Relaxed structures from a DFT study of the gas-phase protolysis Sc(CH3O)Cl2 + CH3OH → Sc(CH3O)2Cl + HCl

They can include metastable forms and fragments. Learned potentials proposed many of the starting structures.

The reactants' complex (2 C, 2 Cl, 7 H, 2 O and 1 Sc atoms, singlet), relaxed in ωB97X-D3(BJ):
14
pbc="F F F"
Sc -0.664 0.281 0.973
C -1.174 2.223 -1.557
H -2.12 1.947 -2.055
H -1.259 3.265 -1.202
H -0.362 2.178 -2.304
O -0.908 1.359 -0.49
Cl 0.132 1.256 2.944
Cl -2.056 -1.585 1.086
C 1.344 -2.121 0.196
H 0.721 -2.154 -0.707
H 2.394 -2.313 -0.069
H 0.973 -2.866 0.915
O 1.218 -0.79 0.739
H 1.761 -0.68 1.532
